rhombohedral AlInO6Zn3 (#160), -3.6% uniaxial strain along [1-100] by DFT-r2SCAN -> volume 11.3 Å³ per atom
BaSrTi2O6 (I4mm), +2.4% biaxial strain in the (001) plane by DFT-PBEsol -> mean electron mass 0.59 electron masses
tetragonal N11Si6Y3 (#100), at 1.5 GPa by PET-OMAD-S (machine-learned potential) -> volume 11.7 Å³ per atom
orthorhombic AuBi4 (#68) by DFT-PBE -> density 11.18 g/cm³, mean distance to the nearest neighbour 2.981 Å, lattice constant a 6.714 Å, lattice constant b 13.34 Å, lattice constant c 6.852 Å, mean distance from the Bi site to its 4 nearest neighbours 3.186 Å
YGaN2 (P3m1) by DFT (LDA) -> hole mass (harmonic mean over directions) 3.465 m_e
trigonal GaInSb2 (#156) by PET-OMat-S (machine-learned potential) -> bulk modulus 39 GPa
orthorhombic GeSiSn (#44), +1% uniaxial strain along [100] by DFT-PBEsol -> energy relative to the unstrained cell 0.602 meV/atom, uniaxial stress, positive in tension 0.874 GPa
orthorhombic Cl5IPbSnTl2 (#47) by DFT-PBE -> density 4.484 g/cm³, mean distance to the nearest neighbour 3.033 Å, lattice constant a 5.595 Å, lattice constant b 6.147 Å, lattice constant c 11.18 Å, mean distance from the Tl site to its 12 nearest neighbours 4.092 Å
TlGaSeTe (P-6m2) by PBE+D3(BJ) -> energy of formation -0.24 eV per atom
MnFeCo2Ni4 (Pmm2) by PET-OMat-S (machine-learned potential) -> bulk modulus 175 GPa
tetragonal AsBaPSr2 (#99) by PET-OMat-S+D3(BJ) (machine-learned potential) -> bulk modulus 23 GPa
tetragonal BiKO2 (#99) by DFT-HSE06 -> theoretical smallest direct gap 1.925 eV